r²SCAN run on Hf3C2Sb (P63/mmc) finished: K_0 = 174 GPa
r²SCAN run on ZrNi4Al3 (R-3m) finished: K_0 = 156 GPa
r²SCAN run on MgMo3S4 (P-1) finished: K_0 = 93 GPa
r²SCAN run on Nb4AuGeC2 (P-6m2) finished: K_0 = 198 GPa
r²SCAN run on ZrCoAu (Cmcm) finished: K_0 = 151 GPa
r²SCAN run on TiRuAs (Ima2) finished: K_0 = 201 GPa
r²SCAN run on La5InAl4 (P4/mmm) finished: K_0 = 51 GPa
r²SCAN run on MgNbNi2Sn2 (R3m) finished: K_0 = 114 GPa